{"compound": "intermetallic LaPdAuSn₂(100) surface", "space_group": "P4/nmm", "system": "d_slab = 6.9 Å", "method": "r2SCAN meta-GGA", "WF [eV]": 4.1}
{"compound": "CsLaCdTe3", "space_group": "Cmcm", "system": "neutral Te vacancy (4-fold site), 36-atom cell, from the pure elements", "method": "N12", "defect formation energy [eV]": 2.4}